We ran DFT (r2SCAN) on W at the fcc Cu Σ17(410)[001] symmetric tilt grain boundary (Cu substitutional site, 2.7 Å off the boundary plane, 1 solute/0.79 nm²) (remark: this method missed its lab check) and found that its impurity segregation energy with respect to the substitutional position in bulk Cu (negative = attractive) is -0.25 eV.